Calculated properties

orthorhombic ZrTi4Ga2 intermetallic in No. 65
functional: DFT-r2SCAN
total magnetic moment per atom: 0.00 μB per atom

hexagonal RaAlBO3F2 in No. 190
functional: DFT-r2SCAN
E_f: -3.42 eV/atom